First-principles data

Crystal & Symmetry & Method & ΔH$_f$ [eV/atom] \\
\hline
Ru$_3$Pb$_3$O$_{10}$ & P23, #195 & r2SCAN & -1.20 \\